{"formula": "FeRu2(CO)12 in the solid state", "case": "molecular crystal, space group Aea2, 4 formula units per primitive cell", "xc": "r2SCAN-D4//rev-vdW-DF2", "remark": "the same calculation in rev-vdW-DF2 missed its lab check on differences between like compounds; melting and decomposition are ignored; this method overstates metal-organics' vapor pressures, on average over tenfold; a very soft mode may overstate the entropy and pressure", "log10 of the vapor pressure in Pa at 0 °C": -0.4, "log10 of the vapor pressure in Pa at 25 °C": 1.2, "log10 of the vapor pressure in Pa at 50 °C": 2.6, "log10 of the vapor pressure in Pa at 100 °C": 4.8, "T_sub at a vapor pressure of 1 Torr [K]": 314}
{"formula": "transition state of the gas-phase ligand exchange Ti(CH3)2Cp2 + AlH3 → TiH(CH3)2Cp + AlH2Cp", "case": "step 1 of the 2-step singlet mechanism", "xc": "ωB97X-D3(BJ)", "scissile Ti–C bond distance [Å]": 2.45, "Ti-C Mayer bond order (bond broken by the reaction)": 1.56, "scissile Al–H bond distance [Å]": 1.58, "Al-H Mayer bond order (bond broken by the reaction)": 0.80, "d(Ti–H) for the bond formed by the reaction [Å]": 2.47, "Ti–H Mayer BO (bond made in the reaction)": 0.15}
{"formula": "the reactant complex of the gas-phase oxidative addition Ru(cod)(CO)2 + SiH2Cl2 → Ru(SiH2Cl)(cod)Cl(CO)2", "case": "singlet; cod: 1,5-cyclooctadiene", "xc": "ωB97X-D3(BJ)", "entropy change from the isolated reactants at 298 K and 1 bar [J/(mol K)]": -182.6, "net charge of the first reactant fragment from Hirshfeld population analysis [e]": -0.04}
{"formula": "third transition state in the aqueous cleavage of the Ge-O bond of Ge(OH)3-OSiH3 (a cluster model of SiGe's oxide) by OH⁻", "case": "4 further explicit waters, etchant at 1 mol/L, associative path; at this point: Ge-O breaks", "xc": "ωB97M-V/SMD//B3LYP-D4", "bond order (Wiberg) of the Ge–O linkage to the departing fragment": 0.14, "partial charge on the central Ge from IAO population analysis [e]": 1.74, "intrinsic atomic orbital (IAO) charge of the departing oxygen [e]": -1.05}
{"formula": "amorphous oxide of In and Ga in the atomic ratio 1:2", "case": "In atom (with a share of the trapped electrons; neighbours O at 2.13, 2.16, 2.16 and 2.17 Å; nearest metal In at 3.06 Å; 2.77 Å from the defect) at interstitial H (charge -1; as a hydroxyl; nearest metals Ga at 2.4 Å, In at 2.8 Å, Ga at 2.9 Å, Ga at 3.1 Å and Ga at 3.4 Å)", "xc": "DFT (r2SCAN)", "remark": "such values missed their lab check, which had only other elements; a learned potential made the glass; metals trap two of the electrons, and in HSE06 such forms are almost never as stable as charge +1; the sign means little, as η is near 1", "quadrupole coupling constant C_Q of ¹¹⁵In [MHz]": 151, "EFG asymmetry parameter η": 0.99}
{"formula": "InGaZnO4", "sg": "P2/m, #10", "case": "complex of the Zn vacancy and antisite Ga on the Zn sublattice, ordered cation arrangement, net magnetization 1 μB (q = +2), 0 μB (q = +1)", "xc": "DD-r2SCAN", "remark": "one charge is never the lowest (negative U)", "mass-weighted atomic displacement between the relaxed +2 and +1 charge states [amu^½ Å]": 3.14, "largest atomic displacement between the +2 and +1 charge states [Å]": 0.29}
{"formula": "bare Ni(111)", "case": "ordered monolayer of the alkyne C14H26 (R-C≡CH → RCC* + ½ H2, R = dodecyl), 5.5 molecules per nm², 2 per cell", "xc": "BEEF-vdW on rev-vdW-DF2 geometries", "remark": "not checked against measurements; uncertain by about 0.2 μB", "change in the ferromagnetic slab's spin magnetic moment on monolayer formation [μB per molecule]": -1.0}
{"formula": "ZrSSe/SnSe2 van der Waals bilayer in AbC AbC stacking, upper ZrSSe layer with Se facing SnSe2, S facing vacuum and Zr in between", "case": "anion positions in capital letters, lowest plane first, strained to remove the lattice mismatch", "xc": "HSE06-D3(BJ) on r2SCAN+rVV10 geometries", "remark": "not checked against measurements", "Δφ (electrostatic potential in vacuum, above minus below) [mV]": 77.7}
{"formula": "rutile TiO2", "sg": "P42/mnm", "case": "Mg on Ti's site next to interstitial H, charge 0, spin 1/2, about C1 symmetry, nucleus: O with 3 Ti at 1.95 to 1.97 Å, 2.73 Å from the atom with the most spin", "xc": "r2SCAN on HSE06 geometries", "remark": "this charge is never the stable one", "¹⁷O quadrupole coupling constant [MHz]": 1.48, "N↑ − N↓ in the atom's Voronoi cell [electrons]": 0.037}
{"formula": "the reaction AlHCl2* → AlCl2* + H* on Al-terminated Ni2Al3(10-11)", "xc": "rev-vdW-DF2", "remark": "this method missed its lab check", "intrinsic activation energy of the surface step, from the adsorbed reactant [eV]": 0.50, "Ea,app (from the gas-phase reactant) [eV]": -1.89}
{"formula": "hexagonal La2O3", "sg": "P-3m1", "case": "Ge on La's site next to N on O's site, charge 0, on the O site with 4 La at 2.37 to 2.45 Å", "xc": "DFT (r2SCAN)", "remark": "such values missed their lab check, which had only other elements", "initial-state ΔBE(La 3d) vs. defect-free crystal (single atom at r = 2.9 Å from defect center) [eV]": 0.05, "La 3d core-electron binding energy shift ΔCEBE referenced to defect-free bulk (initial-state model, mean of 2 atoms at a distance of 3.1 Å from the defect centre) [eV]": 0.03, "initial-state ΔBE(La 3d) vs. defect-free crystal (single atom at r = 3.8 Å from defect center) [eV]": 0.16, "La 3d core-electron binding energy shift ΔCEBE referenced to defect-free bulk (initial-state model, mean of 2 atoms at a distance of 3.9 Å from the defect centre) [eV]": 0.04, "La 3d core-electron binding energy shift ΔCEBE referenced to defect-free bulk (initial-state model, mean of 2 atoms at a distance of 5.6 Å from the defect centre) [eV]": -0.36}
{"formula": "the aqueous cleavage of the Si-N bond of SiF3-N(CH3)SiH3 (a cluster model of SiCN) by HF", "case": "3 further explicit waters, etchant at 1 mol/L, associative path", "xc": "PBE0-D3(BJ)/SMD//B3LYP-D4", "remark": "this method missed its lab check", "Gibbs free energy of TS4 (Si–N cleavage and H transfer) relative to the separated reactants at 25 °C [kJ/mol]": -1.0, "ΔG of the product complex vs. separated reactants (25 °C) [kJ/mol]": -71.4}